Computed values

r²SCAN run on Ca4Ti4GeSi3O20 (P1) finished: electron effective mass = 2.00 electron masses
r²SCAN+rVV10 run on NbAg2CsCl8 (#2) finished: electron effective mass = 1.80 electron masses
r²SCAN run on RuLi3H7 (#136) finished: electron effective mass = 0.69 electron masses
r²SCAN run on WYB4 (#55) finished: electron effective mass = 0.52 electron masses
r²SCAN+U run on VBa3O5 (#140) finished: electron effective mass = 6.20 electron masses
r²SCAN+rVV10 run on MgSeO3·6H2O (#146) finished: electron effective mass = 2.80 electron masses
r²SCAN run on dicalcium silicate (#5) finished: electron effective mass = 0.50 electron masses
r²SCAN run on LaAu(CO3)2 (C2/c) finished: electron effective mass = 1.30 electron masses